Simulation summary

Task: estimate the CCSD(T)//PBE0-D3(BJ) result for the gas-phase reaction Al(CH3)2Cl → Al(CH2)Cl + CH4 (remark: the same calculation in ωB97M-V missed its lab check on main-group barriers).
Answer: activation enthalpy at 298 K (one step) 337.3 kJ/mol

Task: estimate the rev-vdW-DF2//r2SCAN+rVV10 result for bis(ethylcyclopentadienyl)ruthenium adsorbed on a full inhibitor layer of iodoethane (bound by EtI → C2H4* + I* + ½ H2; 2.5 per nm²), less one molecule per cell, on Ru (0001), bare (1.57 nm² supercell) (remark: not checked against measurements).
Answer: molecular adsorption energy (negative if bound) -0.99 eV

Task: estimate the r²SCAN result for an O atom (bonded to 3 In and 1 Zn; 2.76 Å from the defect) at an O vacancy holding two H (charge 0; as two H on metals; the missing O was bonded to 3 In and 1 Zn; nearest metals In at 2.1 Å, In at 2.3 Å, Zn at 2.3 Å, In at 2.4 Å and Zn at 2.9 Å) in amorphous InGaZnO4 (remark: such values missed their lab check; a learned potential made the glass; includes a lasting rearrangement of the glass).
Answer: quadrupole coupling C_Q of ¹⁷O 1.57 MHz and field-gradient asymmetry η 0.54

Q: What does r2SCAN+rVV10 give for HfCl4 adsorbed on a full inhibitor layer of (dimethylamino)trimethylsilane (bound by SiMe3(NMe2) → SiC3H9* + C2H6N*; 0.8 per nm²) on bare amorphous HfO2 (1.19 nm² cell) (remark: one patch of a glass that a learned potential made)?
A: The shortest distance from the molecule's Hf to the surface's O is 2.06 Å, the shortest distance from the molecule's Cl to the surface's Hf is 2.52 Å, the height of the precursor's Hf above the undisturbed layer's top heavy atom is -2.2 Å and the net Bader charge of the adsorbed molecule is -0.15 e.

Task: estimate the r²SCAN result for N on O's site in amorphous Ga-Zn oxide (Ga:Zn = 1:1) (at an O site originally bonded to Ga at 1.91 Å, Zn at 1.98 Å, Zn at 2.00 Å, Zn at 2.02 Å) (remark: a learned potential made the glass; not checked against measurements, and a related check on crystals missed; a single hole may be bound too weakly; one site in one model).
Answer: transition level below conduction band (+1/0) 0.73 eV, transition level below conduction band (0/-1) 0.65 eV, transition level above valence band (+1/0) 0.60 eV and transition level above valence band (0/-1) 0.69 eV

Task: estimate the r2SCAN+rVV10 result for an antipolar Pbca ZrO2 (100) slab in vacuum (6 cation layers) (uncapped and unpassivated, modeled in a 1×2 cell, hkl referred to a 10.1 × 5.3 × 5.1 Å unit cell) (remark: not checked against measurements).
Answer: spacing between cation layers 1 and 2 (counted from the surface, mean of both faces) 2.275 Å, spacing between cation layers 2 and 3 (counted from the surface, mean of both faces) 2.715 Å and spacing between cation layers 3 and 4 (counted from the surface, mean of both faces) 2.320 Å

Q: What does RPBE on r2SCAN geometries give for Pt diffusion by exchange with a vacancy in zirconium mononitride (ZrN) (space group Fm-3m) (on the N sublattice, in a pair with one N vacancy) (remark: the same calculation in r2SCAN missed its lab check)?
A: The activation energy of diffusion at a fixed vacancy concentration is 3.12 eV.

Q: What does vdW-DF2 give for HF/NiSi(010), clean surface, Pnma setting (b shortest) (coverage 0.89 per nm², reacted: split into F (on Si) and H (on Si), 1 F-H bond opened) (remark: not checked against measurements; the thin slab distorts; the surface is metastable, as it has a lower form; other products may be lower)?
A: The reactive adsorption energy from the gas (negative if exothermic) is -2.15 eV.

Q: What does rev-vdW-DF2 give for CH3F on Rh(211) (remark: this method missed its lab check)?
A: The adsorption energy (negative if bound) is -0.35 eV and the formation energy (against CH4(g), HF(g) and H2(g)) is 0.76 eV.

Q: What does transition-state theory on optB88-vdW//r2SCAN+rVV10 give for the reaction Hf(NMe2)4 → Hf(NMe2)3* + NMe2* (Hf(NMe2)4 = tetrakis(dimethylamido)hafnium) at a full inhibitor layer of butylphosphonic acid (bound by BuPO3H2 + OH* → PC4H10O3* + H2O; 5.6 per nm²) on Cu2O(100) with 5.6 bridging OH per nm² (a model of copper's native oxide) (1.43 nm² cell, gas at 10 Pa) (remark: not checked against measurements; a surface atom is drawn up, over an unknown barrier; an inhibitor lifts off the surface, over an unknown barrier; from a constrained structure, not a true saddle; includes a rearrangement of the surface; its electronic state is in doubt; the final products' energy is unknown; with estimated vibrations)?
A: The log10 of the net rate per site in s⁻¹, ignoring competing reactions (150 °C) is -69.1, the log10 of the net rate per site in s⁻¹, ignoring competing reactions (250 °C) is -56.8 and the log10 of the net rate per site in s⁻¹, ignoring competing reactions (350 °C) is -48.5.

Task: estimate the RPBE on rescaled r2SCAN geometries result for an isolated 0.47 nm thick (111) slab of scandium trialuminide (Al3Sc) (space group Pm-3m) (thickness of 2 atomic planes) (remark: not checked against measurements).
Answer: excess energy over the bulk crystal (0 K) 0.544 eV/atom and excess energy per nominal surface area (0 K) 1.18 J/m²

Q: What does RPBE on rescaled r2SCAN geometries give for the complex of an interstitial C atom and a substitutional P_Cu defect in copper (Cu) (space group Fm-3m) (108-site supercell, pair distance 1.75 Å, no shared host neighbors, C coordinated to 4 Cu) (remark: not checked against measurements)?
A: The binding energy (positive if they attract) is 0.334 eV.

Q: What does HSE06 on r2SCAN geometries give for a Ga atom (bonded to 5 O; 3.08 Å from the defect) at interstitial H (charge -1; as H on metal; nearest metals Ga at 1.5 Å, Ga at 3.0 Å, Ga at 3.1 Å, Ga at 3.1 Å and Ga at 3.2 Å) in amorphous Ga2O3 (remark: such values missed their lab check; a learned potential made the glass; usually not the lowest form at this charge)?
A: The quadrupole coupling C_Q of ⁷¹Ga is -17.3 MHz.

Q: What does HSE give for the H–N complex (H_{i}–N_{O}) in cassiterite (stannic oxide) (charge +1, spin 1/2, about Cs symmetry, nucleus: N with 3 Sn at 2.10 to 2.13 Å, part of the defect and with the most spin) (remark: a lower, rearranged state exists)?
A: The net p spin on the atom (in its PAW sphere) is 0.590 electrons.

Q: What does rev-vdW-DF2 give for adsorbed atomic Cl on Si-terminated Mo3Si(110)?
A: The shortest bond from adsorbate Cl to surface Si is 2.25 Å and the shortest bond from adsorbate Cl to surface Mo is 2.68 Å.

Q: What does rev-vdW-DF2 give for dissociation of adsorbed H2 into 2 adsorbed H atoms on Ir(111) at a F precoverage of 13.6 nm⁻² (surface cell area 1.03 nm²) (remark: not checked against measurements)?
A: The reaction energy (each species adsorbed separately) is -0.06 eV.

Q: What does transition-state theory on r2SCAN+rVV10 give for the reaction O-AlBr2* + H → O-AlBr* + HBr (ligand's removal by a hydrogen atom; following O-H* + AlBr3 → O-AlBr2* + HBr; the grafted Al is bonded to one O and one OH of the surface) on low-cristobalite SiO2(101) carrying 4.9 single (Q³) SiOH groups per 100 Å² (1.63 nm² supercell) (remark: not checked against measurements; the products lie above the transition state)?
A: The log10 of the rate of crossing the barrier in s⁻¹ (from the gas at 1 Torr, per free site, 100 °C) is -4.4, the log10 of the rate of crossing the barrier in s⁻¹ (from the gas at 1 Torr, per free site, 200 °C) is -2.4, the log10 of the rate of crossing the barrier in s⁻¹ (from the gas at 1 Torr, per free site, 300 °C) is -1.1 and the log10 of the rate of crossing the barrier in s⁻¹ (from the gas at 1 Torr, per free site, 400 °C) is -0.2.

Q: What does transition-state theory with Eckart tunneling on PBE0-D3(BJ)//ωB97X-D3(BJ) give for the gas-phase ligand-exchange reaction SiF4 + Al(C2H5)3 → SiF3CH2CH3 + Al(C2H5)2F (remark: not checked against measurements)?
A: The log10 of the rate constant in cm³ molecule⁻¹ s⁻¹ (100 °C, high-pressure limit) is -19.9, the log10 of the rate constant in cm³ molecule⁻¹ s⁻¹ (200 °C, high-pressure limit) is -18.9, the log10 of the rate constant in cm³ molecule⁻¹ s⁻¹ (300 °C, high-pressure limit) is -18.2 and the log10 of the rate constant in cm³ molecule⁻¹ s⁻¹ (400 °C, high-pressure limit) is -17.7.

Task: estimate the r2SCAN+rVV10//rev-vdW-DF2 result for the SiH4* + Br* -> SiH3* + HBr* step on the Si-terminated tetragonal MoSi2(112) slab (remark: not checked against measurements).
Answer: reaction energy (each species adsorbed separately) 0.73 eV

Q: What does r2SCAN + Landauer transport give for Mn impurity at the bcc Mo Σ5 (310)[001] symmetric tilt GB (on Mo sites, solute coverage 6.37 atoms/nm²) (remark: this method missed its lab check on pure metals' clean boundaries; the functionals differ widely on the added resistance; what a magnetic solute adds depends strongly on the functional; the functionals differ on the solute's moment; may not be converged)?
A: The specific resistance added to the clean boundary's is 0.284 fΩ m², the specific resistance is 0.952 fΩ m², the mean electron reflection probability is 53.9 % and the Landauer conductance per area is 0.5662 ×10¹⁵ S/m².

Q: What does scalar-relativistic ωB97M-V give for an isolated pair of neutral Sn and Pt atoms (lowest electronic state found, relative to the separate atoms) (remark: not checked against measurements; lacks spin-orbit coupling, which matters here)?
A: The interaction energy (1.8 Å apart) is 4.474 eV, the interaction energy (2 Å apart) is -1.415 eV and the interaction energy (2.2 Å apart) is -3.400 eV.

Q: What does LAK on r2SCAN geometries give for crystalline SiGe (F-43m) containing 6.25 Bi_Si impurities per hundred Si sites (1.5×10²¹ cm⁻³) (periodically doped ordered alloy, neutral impurities, r2SCAN cell parameters from before doping, excluding SOC) (remark: not checked against measurements; the mass is rough, as the band is strongly mixed)?
A: The band velocity relative to the undoped band's (corrected for the array's band folding, at the Fermi surface) is 0.97.

Q: What does r2SCAN+rVV10 on rev-vdW-DF2 geometries give for an ordered monolayer of the thiol C8H18S (R-SH → RS* + ½ H2, R = octyl) on bare (111)-oriented silver surface (remark: not checked against measurements; without the metal adatoms that real thiolates bind; a small difference, which magnifies errors)?
A: The reaction energy per added molecule (on going from 3.97 to 4.63 per nm², negative if favourable) is -1.4 eV and the reaction energy per added molecule (on going from 4.63 to 5.56 per nm², negative if favourable) is -1.2 eV.

Task: estimate the r2SCAN on r2SCAN+rVV10 geometries result for a Cl atom (bonded to 3 La of the surface) of the adsorbed product of the step HfCl4 → HfCl3* + Cl* on adsorbate-free hexagonal La2O3(0001) (surface coverage 0.83 nm⁻²) (remark: the product may have lower forms; a little less sure, as it converged slowly).
Answer: Bader charge of Cl (with the core hole, counting its charge) 0.01 e and adsorbate's gain of Bader electrons with the core hole (which overstates the charge transfer) 0.19